DFT results

- H2 adsorbed on Hf/N-terminated HfN(100): rev-vdW-DF2 (remark: this method missed its lab check on binding energies; the program warned about an electronic state) harmonic Gibbs free energy of adsorption at 10 Pa and 200 °C 0.72 eV, harmonic Gibbs free energy of adsorption at 10 Pa and 300 °C 0.89 eV, harmonic Gibbs free energy of adsorption at 10 Pa and 400 °C 1.06 eV